Compound; Space group; System; Theory; Remark; Electron affinity [eV]
(010)-oriented CrSrBaO4 surface; No. 11; 11.5 Å thick layer; PBEsol; -; 2.54
(100)-oriented Zn2SiO4 surface; No. 121; 4.7 Å thick layer; HSE06; -; 4.36
(100)-oriented B2NP surface; No. 115; 13.0 Å thick layer; BEEF-vdW; -; 4.93
BaCa3Ge2; Pmc21; (110) surface, 4.3 Å film; r2SCAN; -; 1.96
CaHI; No. 129; nanosheet, 1L; rev-vdW-DF2; -; 2.82
(110)-oriented SnPbO3 surface; No. 12; 12.7 Å thick layer; WC; -; 3.26
ZnSn4MgO6; -; neutral antisite zinc on the tin sublattice (site 2 of 4) in a sheet, calculated in a cell of 36 atoms; r2SCAN+D3(BJ); doubtful; 2.65
TiHf2Se6; -; nanosheet; rMS-RPBEl; -; 5.01